DFT results

| crystal | case | theory | remark | result |
|---|---|---|---|---|
| AlN(0001) with 3/4 ML of F (1 ML = one per top-layer Al atom) | Mo atom (bonded to 2 O and 2 Cl, and to F of the surface) of intact adsorbed MoO2Cl2, at a coverage of 1.00/nm² | r2SCAN on r2SCAN+rVV10 geometries | the slab has an unscreened polarization field; a bond of the surface opens; less sure, as electrons probably drifted into a level that the hole pulls down | Bader charge of Mo (with the core hole, counting its charge) 2.20 e; adsorbate's gain of Bader electrons with the core hole (which overstates the charge transfer) 0.42 |
| amorphous In-Ga-Zn-O (In:Ga:Zn = 1:2:1) | O atom (bonded to 1 In, 1 Ga and 1 Zn at 1.89 to 2.05 Å), pristine structure from quench run 7 | r2SCAN with semicore states | such values missed their lab check; a learned potential made the glass | quadrupole coupling C_Q of ¹⁷O 5.07 MHz |